Simulation summary

## gaseous NbCl4(NHMe), name: tetrachloro(methylamido)niobium
G0W0@ωB97X-D3(BJ)//ωB97X-D3(BJ) results
remark: not checked against measurements
binding energy of occupied level 1 (counted from the highest, with levels of like energy grouped): 10.4 eV
binding energy of occupied level 2 (counted from the highest, with levels of like energy grouped): 11.0 eV
binding energy of occupied level 3 (counted from the highest, with levels of like energy grouped): 11.3 eV
binding energy of occupied level 4 (counted from the highest, with levels of like energy grouped): 11.6 eV
binding energy of occupied level 5 (counted from the highest, with levels of like energy grouped): 12.1 eV
binding energy of occupied level 6 (counted from the highest, with levels of like energy grouped): 12.3 eV